First-principles data

Task: estimate the LAK on r2SCAN geometries result for an In atom (neighbours O at 2.07, 2.07, 2.07, 2.18 and 2.25 Å; nearest metal Ga at 2.96 Å; 6.23 Å from the defect) at an O vacancy holding one H (charge 0; as H on metal; the missing O was bonded to 2 In and 2 Zn; nearest metals Zn at 1.7 Å, Zn at 1.7 Å, In at 2.7 Å, Ga at 3.0 Å and In at 3.2 Å) in amorphous InGaZnO4 (cooled at 270 K/ps) (remark: not checked against measurements; a learned potential made the glass; the structure isn't a minimum in HSE06; it may ionize in a larger cell; the isotropic part lacks core polarization; this form is never the stable one in HSE06).
Answer: isotropic ¹¹⁵In hyperfine coupling 68.8 MHz, principal ¹¹⁵In hyperfine value (smallest in size) 66.3 MHz, principal ¹¹⁵In hyperfine value (middle in size) 66.9 MHz and principal ¹¹⁵In hyperfine value (largest in size) 73.3 MHz